Compound, Symmetry, Method, Single-crystal elastic constant C44 [GPa], VRH Poisson's ratio, Calculated Vickers hardness (empirical relation) [GPa], Polycrystalline longitudinal elastic wave velocity vl [km s⁻¹], Polycrystalline shear wave velocity [km s⁻¹], θD from the mean sound velocity [K]
Ga6AlN7, "R3m, #160", PET-MAD-S 1.6 (machine-learned potential), 98.12, 0.254, 17.09, 7.733, 4.443, 655.9